Simulation summary

We ran r2SCAN on Bi on Si's site next to a vacancy of Si in diamond cubic Si [Fd-3m] (in its lowest form at each charge) (remark: the spin is unsure) and found that its lowest principal value of the elastic dipole (positive if it expands the crystal) (charge +1, Fermi level at the valence band top) is -4.8 eV, its middle principal value of the elastic dipole (positive if it expands the crystal) (charge +1, Fermi level at the valence band top) is 1.5 eV and its highest principal value of the elastic dipole (positive if it expands the crystal) (charge +1, Fermi level at the valence band top) is 6.4 eV. When Sb_Mo in MoSi2 [I4/mmm] (chemical potentials bounded by the elemental phases or spontaneous vacancy formation, competing compounds not considered) is calculated with PBEsol on r2SCAN geometries (remark: not checked against measurements; may not be converged with the cell's size), the solution energy (Mo-rich, Sb from bulk Sb) is 6.91 eV and the solution energy (Si-rich, Sb from bulk Sb) is 5.10 eV.